Calculated properties

According to AM05, Ti2NbMn3 (P4/mmm) has an electronic DOS in a window of about ±0.4 eV centered on the Fermi energy of 0.997 states/eV per atom.

At the PBEsol level, Au3Ag2In2 (C2/m) shows a unit-cell parameter a of 13.08 Å, a lattice parameter b of 3.087 Å, a unit-cell parameter c of 7.160 Å, a D_calc of 13.17 g/cm^3, a ⟨dNN⟩ of 2.804 Å and a β angle of the conventional unit cell of 115.3 degrees.

According to r²SCAN+D4, As substituting for Se in MgIn2Se4 (P-42m) (1 in 16) has a cell spin magnetic moment of 1 Bohr magnetons and a maximum site-projected spin moment of 0.493 Bohr magnetons.

According to r2SCAN, a (110) slab of Cr2Mg2O7 (C2/m, #12) (14.8 Å film) has a net magnetization of 0.18 Bohr magnetons per atom.